| Crystal | Space group | Method | E_inv (G0W0, negative for inverted bands) [eV] | G₀W₀ margin of the topological class [eV] |
|---|---|---|---|---|
| ReTeS | F-43m | G0W0@HSE06 with spin-orbit coupling | 1.06 | 1.06 |
| Sc2GaAs | Cmcm | G0W0@HSE06 with spin-orbit coupling | -0.45 | 0.19 |
| Li2InBi | Fm-3m | G0W0@HSE06 with spin-orbit coupling | -0.69 | 0.60 |
| LaBiOS2 | P4/nmm | G0W0@HSE06 with spin-orbit coupling | 4.42 | 4.42 |